Simulation summary

| Formula | Space group | Method | Energy of formation [eV per atom] |
|---|---|---|---|
| AgAuIn2 | P-3m1 | HSE06 hybrid DFT | -0.1 |
| trigonal BaSrCa$_{2}$O$_{2}$S$_{2}$ | P3m1 | MACE-MPA-0 (machine-learned potential) | -2.4 |
| rhombohedral La$_{2}$ZnPdO$_{6}$ | R$\bar{3}$ | DFT (PBEsol) | -2.2 |
| tetragonal Pt$_{4}$GeSi | P4/mmm | r2SCAN-L | -0.5 |